MnZn3Ga [C2/c]
functional: r²SCAN
Mn 3d orbital occupancy per atom: 5.8
Mn 3d-band center vs. EF (occupied states): -2.88 eV
Zn 3d orbital occupancy per atom: 10
Zn 3d-band center vs. EF (occupied states): -7.84 eV
Ga 4s orbital occupancy per atom: 1.6
Ga 4s-band center vs. EF (occupied states): -6.93 eV